Hf<sub>3</sub>PtCu<sub>2</sub>Zn<sub>3</sub> (No. 189) was studied in DFT-HSE06, where its density of states within about 0.2 eV of the Fermi energy equals 0.499 states/eV per atom.
ordered Al<sub>0.5</sub>Ga<sub>0.5</sub>Te (No. 129) ((001) in-plane biaxial strain of -1.5%) was studied in DFT-r2SCAN (remark: doubtful: the k-mesh, or the interpolation on it, may be too coarse), where its density of states within about 0.2 eV of the Fermi energy equals 0.424 states/eV per atom.
Within DFT-HSE06, Ti<sub>4</sub>O<sub>5</sub> (No. 87) ((100) in-plane biaxial strain of +2%) is found to have a density of states within about 0.2 eV of the Fermi energy of 0.311 states/eV per atom, a strain energy per atom of 7.933 meV atom⁻¹ and an average in-plane stress (tensile positive) of 8.682 GPa.
Within r2SCAN+rVV10, Sc<sub>2</sub>CuGeO<sub>5</sub> (No. 156) is found to have a density of states within about 0.2 eV of the Fermi energy of 0.264 states/eV per atom, a near-E<sub>F</sub> spin polarization of -53.74 % and a maximum site-projected spin moment of 0.401 μB.
Within WC, Ag2CuAl3 (P4/mmm) is found to have a density of states within about 0.2 eV of the Fermi energy of 0.357 states/eV per atom.
Li<sub>3</sub>Mg (No. 139) was studied in DFT-r2SCAN, where its density of states within about 0.2 eV of the Fermi energy equals 0.418 states/eV per atom and its average band velocity magnitude at E<sub>F</sub> equals 9.051 10⁵ m/s.
Mg<sub>3</sub>LaZr<sub>2</sub> (No. 123) was studied in BEEF-vdW, where its density of states within about 0.2 eV of the Fermi energy equals 1.164 states/eV per atom.
Within DFT (LDA), Ta<sub>2</sub>Pd<sub>4</sub>Cu<sub>3</sub> (No. 12) is found to have a density of states within about 0.2 eV of the Fermi energy of 0.284 states/eV per atom.
Within optB88-vdW, ordered ScP<sub>0.5</sub>Sb<sub>0.5</sub> (No. 194) is found to have a density of states within about 0.2 eV of the Fermi energy of 0.361 states/eV per atom.
MnFe<sub>4</sub>Al<sub>3</sub> (No. 123) (ε = +2% along [001], all other strain components zero) was studied in DFT-PBEsol (remark: doubtful: the run may have ended in a false, metastable or unconverged electronic or spin state), where its density of states within about 0.2 eV of the Fermi energy equals 1.134 states/eV per atom, its near-E<sub>F</sub> spin polarization equals 18.60 %, its MAE (positive for easy axis) equals 0.005 meV atom⁻¹, its magnetocrystalline anisotropy constant K (K > 0 for an easy axis) equals 0.071 MJ/m³ and its m<sub>L</sub> (most magnetic element) equals 0.016 μB.
Within HSEsol, Sc2OsAu (P4/mmm) is found to have a density of states within about 0.2 eV of the Fermi energy of 0.341 states/eV per atom, an average band velocity magnitude at E<sub>F</sub> of 7.410 10⁵ m/s, a G<sub>H</sub> of 59.78 GPa, a Hill Young's modulus E<sub>H</sub> of 157.5 GPa, an elastic stiffness c11 of 252.4 GPa and an elastic stiffness c12 of 94.88 GPa.
TaAu5 (Cmmm) was studied in r2SCAN+D3(BJ)-ATM, where its density of states within about 0.2 eV of the Fermi energy equals 0.654 states/eV per atom.
Within HSE12s, AgAu<sub>4</sub>Sn (No. 216) is found to have a density of states within about 0.2 eV of the Fermi energy of 0.417 states/eV per atom.
Mn<sub>6</sub>SiGeC<sub>2</sub> (No. 121) was studied in DFT-r2SCAN, where its density of states within about 0.2 eV of the Fermi energy equals 0.419 states/eV per atom, its near-E<sub>F</sub> spin polarization equals -12.93 % and its maximum site-projected spin moment equals 3.139 μB.
CaAu4In2 (I4/mmm) (-3% biaxial strain in the (100) plane, other dimensions held) was studied in TASK, where its density of states within about 0.2 eV of the Fermi energy equals 0.241 states/eV per atom.
Ca2Al3Ga5 (Amm2) was studied in DFT-HSE06, where its density of states within about 0.2 eV of the Fermi energy equals 0.200 states/eV per atom.